We ran DFT (PBE) on Bi2 Hf4 Ni1 (#140) and found that its ΔE_f is -0.27 eV atom⁻¹. We ran DFT (PBE) on cubic barium zirconate (-2.25% biaxial strain parallel to (001), zero out-of-plane strain) and found that its E_strain is 19.87 meV per atom and its average in-plane normal stress (+ tensile, − compressive) is -9.552 GPa.